Calculated properties

We ran r2SCAN+rVV10 on one C atom on unsupported pristine monolayer WSe2 in the 1H phase (in its as-landed position) and found that its guest–midplane distance is 1.58 angstrom, its minimum guest-to-sheet carbon–selenium distance r_min is 1.95 angstrom, its minimum guest-to-sheet carbon–tungsten distance r_min is 2.07 angstrom, its maximum displacement of the membrane atoms is 0.52 angstrom and its net spin magnetisation is 2 μB.